Simulation summary

amorphous ternary oxide containing gallium and zinc in a mole ratio of 1 to 2, O atom (bonded to 1 Ga and 3 Zn; 3.49 Å from the defect) at an O vacancy with one H 2.6 Å away (charge -1; as H on metal; the missing O was bonded to 4 Zn; the metals nearest to the vacant site are Zn at 1.5 Å, Zn at 1.6 Å, Zn at 1.8 Å, Zn at 2.1 Å and Zn at 3.5 Å) by HSE06 on r2SCAN geometries (remark: such values missed their lab check; a learned potential made the glass; metals trap two of the electrons, and in HSE06 such forms are almost never as stable as charge +1) -> electric quadrupole coupling constant C_Q of the O-17 nucleus -3.73 MHz
am-Ga₂O₃, O atom (bonded to 3 Ga; 3.50 Å from the defect) at interstitial H (charge -1; as a hydroxyl; nearest metals Ga at 2.4 Å, Ga at 2.5 Å, Ga at 2.7 Å, Ga at 2.9 Å and Ga at 3.2 Å) by HSE06 on r2SCAN geometries (remark: such values missed their lab check; a learned potential made the glass; metals trap two of the electrons; includes a lasting rearrangement of the glass) -> electric quadrupole coupling constant C_Q of the O-17 nucleus 5.98 MHz